| Crystal | Case | Method | Remark | Result |
|---|---|---|---|---|
| β-Si₃N₄(0001) surface terminated with 6.0 NH₂ and 6.0 NH per nm² | band of the Si-N stretch of NH2 bonded to Si (one mode per cell) at the reacting site after the step N-Hf(NH2)(NMe2)2* + NH3 → N-Hf(NH2)2(NMe2)* + HNMe2 (earlier: Hf(NMe2)4 binds at N-H and loses NMe2 as HNMe2, then NH3 replaces the grafted group's NMe2 with NH2, releasing HNMe2), 1.5 nm² cell | rev-vdW-DF2 | the product may have lower forms | average length of the stretching bonds 1.722 Å |
| low-cristobalite SiO₂(101) (single-silanol coverage: 4.9 nm⁻²) | band of the O-H stretch of hydrogen-bonded OH bonded to Si (one mode per cell) at the reacting site before the step Ga-O-H* + HfCl4 → Ga-O-HfCl3* + HCl (earlier: GaMe3 binds at O-H and loses Me as CH4, then H2O replaces the grafted group's Me with OH, releasing CH4 (twice)), 1.6 nm² cell | PBEsol | another conformer than in r2SCAN+rVV10 | average length of the stretching bonds 0.996 Å |
| otherwise hydrogen-terminated Si(110) surface | band of the Si-H stretch of SiH bonded to Ge and two Si (one mode per cell) beside the reacting site before the step SiH3CH3(g) → SiH2CH3* + H* (at two bonded surface atoms (bare Ge and bare Ge)), 1.3 nm² cell | PBEsol | - | average length of the stretching bonds 1.513 Å |
| bare iridium (111) substrate | band of the symmetric Ir-Si stretch of Si bonded to two C and two Ir (mixed with the skeletal bend at Si bonded to two C and two Ir; one mode per cell) at the reacting site after the step SiMe3* → SiMe2* + Me* (earlier: SiMe3(NMe2) dissociates at its bond to NMe2), 1.0 nm² cell | rev-vdW-DF2 | the product may have lower forms | average length of the stretching bonds 2.389 Å |
| hydroxylated (1̄11) surface of monoclinic HfO₂ with 2.3 terminal OH/nm² and 2.3 bridging OH/nm² | band of the O-H stretch of OH bonded to Hf and Ru (one mode per cell) at the reacting site after the step O-H* + Ru(EtCp)(dmpd) → O-Ru(EtCp)* + Hdmpd (dmpd = 2,4-dimethylpentadienyl), 1.3 nm² cell | PBEsol | the product may have lower forms | average length of the stretching bonds 0.970 Å |
| OH-terminated amorphous InGaZnO₄ (6.9 OH nm⁻²) | band of the antisymmetric Zr-O stretch of OH bonded to In and Zr (mixed with the bend of OH bonded to In and Zr; one mode per cell) at the reacting site after the step O-ZrCl3* + H2O → O-ZrCl2(OH)* + HCl (earlier: ZrCl4 binds at O-H and loses Cl as HCl), 1.2 nm² cell | r2SCAN+rVV10 | one small patch, and a learned potential made the glass; other bonds also changed, which the equation doesn't show; the product may have lower forms | average length of the stretching bonds 2.125 Å; Cartesian interatomic force constant along the bond 8.4 eV/Å²; assigned motion's contribution to the vibrational band 50 % |
| Ru(0001) covered by a quarter monolayer of hcp-hollow O in a (2×2) structure | band of the symmetric C-H stretch of CH3 bonded to N (6 modes per cell) at the reacting site after the step Ti(NMe2)4 → Ti(NMe2)3* + NMe2*, 1.0 nm² cell | PBEsol | the product may have lower forms | average length of the stretching bonds 1.113 Å |
| bare monoclinic ZrO2(-111) | band of the Hf-O stretch of O bonded to Hf and two Zr (mixed with the skeletal bend at Zr bonded to seven O; one mode per cell) at the reacting site before the step HfCl3* → HfCl2* + Cl* (earlier: HfCl4 dissociates at its bond to Cl), 1.3 nm² cell | PBEsol | - | average length of the stretching bonds 1.972 Å |
| Si₀.₅Ge₀.₅(100) with OH on the Si atom and H on the Ge atom of every dimer, alternating sides along the row | band of the Ge-H stretch of GeH bonded to three Si (one mode per cell) at the reacting site before the step O-H* + MoO2Cl2 → O-MoO2Cl* + HCl, 1.2 nm² cell | r2SCAN+rVV10 | one random arrangement of the alloy | average length of the stretching bonds 1.544 Å; Cartesian interatomic force constant along the bond 14.6 eV/Å² |
| dimerized Ge(100) slab (2×1 reconstruction, one terminal H per dimer atom) | band of the symmetric C-H stretch of CH3 bonded to C (one mode per cell) at the reacting site after the step Ge-H* + Hf(NEtMe)4 → Ge-NEtMe* + HfH(NEtMe)3, 1.3 nm² cell | r2SCAN+rVV10 | the product may have lower forms | average length of the stretching bonds 1.093 Å; Cartesian interatomic force constant along the bond 29.9 eV/Å² |
| bare AlN(10-10) | band of the C-H stretch of CH3 bonded to N (the 6th highest in wavenumber of 6 such; one mode per cell) at the reacting site after the step Hf(NMe2)4 → Hf(NMe2)3* + NMe2*, 0.9 nm² cell | PBEsol | the product may have lower forms | average length of the stretching bonds 1.153 Å |